Computed values

an orthorhombic Ga2AlAs3(010) slab in Imm2 (18.3 Å thick) was studied in optB88-vdW (remark: doubtful: it includes the strain energy of another functional's geometry), where its surface energy equals 0.72 J m⁻².
a tetragonal CoCuAl2(110) slab in P4/mmm (8.0 Å thick) was studied in PW91 (remark: doubtful: it includes the strain energy of another functional's geometry), where its surface energy equals 1.52 J m⁻².
Within r2SCAN+D3(BJ)-ATM, the (110) face of carobbiite (KF) (15.0 Å thick) is found to have a surface energy of 0.55 J m⁻².
Within DFT (PBE), a tetragonal NaLuO2(001) slab in I4_1/amd (7.5 Å thick) is found to have a surface energy of 0.82 J m⁻².
an epsilon-TiO(10-10) slab (11.4 Å thick) was studied in DFT (PBE) (remark: doubtful: it includes the strain energy of another functional's geometry), where its surface energy equals 2.13 J m⁻².
Within DFT (PBEsol), the (010) surface of PtZnGa2Al2 in R3m (4.2 Å film) is found to have a surface energy of 1.13 J m⁻².
Within PBE+D3, a S-phase MgCuAl2(010) slab (4.6 Å thick) is found to have a surface energy of 1.35 J m⁻².
Within PET-OMAD-S (machine-learned potential), a rhombohedral GaAlO3(11-20) slab in R3c (9.8 Å thick) is found to have a surface energy of 1.74 J m⁻².